Computed values

## barium niobium oxide Ba13Nb14O42 (space group P-1, no. 2)
r2SCAN meta-GGA results
density: 6.53 g/cm³
energy relative to the most stable decomposition products: 0 meV per atom
cohesive energy: 6.54 eV per atom
D(EF): 0.24 per eV per atom

## MgFe2Ti2SnP6O24 (space group R3, no. 146)
r²SCAN+U results
density: 3.34 g/cm³
energy relative to the most stable decomposition products: 53 meV per atom

## Mg2HgSe3 (space group Cmc21)
r²SCAN+rVV10 results
density: 4.99 g/cm³
energy relative to the most stable decomposition products: 32 meV per atom
cohesive energy: 3.11 eV per atom

## ordered CdTe0.75Se0.25 (space group I-42m, no. 121)
r2SCAN meta-GGA results
density: 5.62 g/cm³
energy relative to the most stable decomposition products: 7 meV per atom
cohesive energy: 2.31 eV per atom

## ErPdSb (space group F-43m)
r2SCAN meta-GGA results
density: 9.49 g/cm³
energy relative to the most stable decomposition products: -165 meV per atom

## HfW2O8 (hafnium tungstate) (space group P2_13, no. 198)
r²SCAN+rVV10 results
density: 5.85 g/cm³
energy relative to the most stable decomposition products: 81 meV per atom
cohesive energy: 6.88 eV per atom

## tetragonal yttrium dicarbide (space group I4/mmm, no. 139)
DFT (PBEsol) results
density: 4.64 g/cm³
energy relative to the most stable decomposition products: 87 meV per atom
D(EF): 0.25 per eV per atom
measured: density 4.528 g/cm³ (CaC2 type)

## Ti12Zr4HfBa15O48 (space group P1, no. 1)
r2SCAN meta-GGA results
density: 6.08 g/cm³
energy relative to the most stable decomposition products: 33 meV per atom
cohesive energy: 6.58 eV per atom

## zinc beryllium telluride Zn3BeTe4 (space group P-43m, no. 215)
r2SCAN meta-GGA results
density: 5.49 g/cm³
energy relative to the most stable decomposition products: 12 meV per atom
cohesive energy: 2.69 eV per atom

## MgC2S2O6F6 (space group R-3)
r²SCAN+rVV10 results
density: 2.50 g/cm³
energy relative to the most stable decomposition products: 144 meV per atom
cohesive energy: 4.50 eV per atom

## HfSbTe (space group Immm, no. 71)
r2SCAN meta-GGA results
density: 9.33 g/cm³
energy relative to the most stable decomposition products: -4 meV per atom
cohesive energy: 4.48 eV per atom
D(EF): 0.15 per eV per atom

## Li5Bi intermetallic (space group R-3m, no. 166)
r2SCAN meta-GGA results
density: 3.47 g/cm³
energy relative to the most stable decomposition products: 67 meV per atom
cohesive energy: 2.05 eV per atom
D(EF): 0.15 per eV per atom

## calcium gallium germanide CaGaGe (space group P6_3/mmc, no. 194)
r2SCAN meta-GGA results
density: 4.56 g/cm³
energy relative to the most stable decomposition products: -22 meV per atom
cohesive energy: 3.55 eV per atom
D(EF): 0.24 per eV per atom

## Sb3S2 (space group C2/m, no. 12)
r²SCAN+D4 results
density: 5.25 g/cm³
energy relative to the most stable decomposition products: 21 meV per atom

## KLi2BN2 (space group I4/mmm)
r2SCAN meta-GGA results
density: 2.18 g/cm³
energy relative to the most stable decomposition products: -33 meV per atom
cohesive energy: 4.16 eV per atom

## ordered Mn5Ge1.5Si1.5 (space group Amm2, no. 38)
r2SCAN meta-GGA results
density: 6.66 g/cm³
energy relative to the most stable decomposition products: 11 meV per atom
cohesive energy: 3.89 eV per atom
D(EF): 0.37 per eV per atom